First-principles data

| compound | space group | case | functional | surface energy γ [J/m2] |
|---|---|---|---|---|
| Co2GeS2Se | P21 | (001) surface, 16.6 Å film | GGA-PBEsol | 0.92 |
| CaYAgGe(100) slab | No. 12 | 11.0 Å film | GGA-PBE | 0.62 |